Formula	System	Theory	Remark	Result
pristine W(110)	reaction HfCp2Me2 → Hf(C5H5)2Me* + Me* (HfCp2Me2 = bis(cyclopentadienyl)dimethylhafnium) at a full inhibitor layer of acetylacetone (enol) (bound by Hacac → C5H7O2* + ½ H2; 2.7 per nm²), less one molecule per cell,, lateral cell area: 1.48 nm²	rev-vdW-DF2//r2SCAN+rVV10	not checked against measurements	reaction energy from the separated reactants to the adsorbed products -0.63 eV
amorphous In-Ga-Zn oxide (In:Ga:Zn = 3:1:2)	O atom (bonded to 2 In, 1 Ga and 1 Zn; 3.97 Å from the defect) at an O vacancy (charge +2; the missing O was bonded to 4 In; nearest metals In at 2.0 Å, In at 2.3 Å, In at 2.4 Å, In at 2.4 Å and Ga at 3.3 Å)	r2SCAN	not checked against measurements; a learned potential made the glass; includes a lasting rearrangement of the glass; without the cell's charged background, about 0.2 eV higher per unit of positive charge; with the core hole its sign may differ	initial-state ΔBE(O 1s) vs. the O mean in the defect-free film 0.03 eV; initial-state O 1s core-level binding energy shift relative to the same atom in the defect-free structure -0.03 eV